Calculated properties

TASK gives O at an interstitial site near the interface between the MoS2 monolayer and its amorphous SiO2 overlayer (7.8 Å into the amorphous SiO2 from interface 2, bonded to 1 O + 1 Si at charge 0, bonded to 2 Si at charge -2) (remark: one site in one model; shallow levels aren't counted) a stable defect charge at EF = EV of 1L-MoS2 of 0.00 e and a thermodynamically stable charge state q at EF = Ec of monolayer MoS2 of -2 e.